First-principles data

- Σ3 (112)[11̄0] symmetric tilt CSL boundary in CsCl-type RhAl with Al substituted by Ni, Al-site substitution at the site of greatest compression, GB area per solute 0.87 nm²: DFT (r2SCAN) (remark: not checked against measurements) segregation energy E_seg (zero: solute substituting in bulk RhAl, negative: bound) 0.19 eV